Within DFT-LDA, As substituting for Se (site 2 of 3) in Cs2La2SSe3 (P3m1) (8.33% As) is found to have a calculated largest E_g near the Fermi energy of 1.492 eV and a calculated gap between the highest occupied and lowest unoccupied levels of 0.000 eV.